Ti2HfMoC4 (C2/m), +0.75% (001) biaxial strain by DFT (r2SCAN) → maximum first-shell bond length around molybdenum 2.221 Å, strain component in the direction normal to (001) -0.371 %
Mo2IrPt5 (Amm2) by DFT (r2SCAN) → maximum first-shell bond length around molybdenum 2.786 Å
MoCo3SiGe3 (P1), at 5 GPa by DFT (r2SCAN) → maximum first-shell bond length around molybdenum 2.879 Å, relative volume variation -2.655 %
MoPd4Ag (Pmmm) by DFT (r2SCAN) → maximum first-shell bond length around molybdenum 2.771 Å
B19 MoRh, -1.2% strain applied along the [100] axis by DFT (r2SCAN) → maximum first-shell bond length around molybdenum 2.791 Å, mean strain normal to the load axis 0.327 %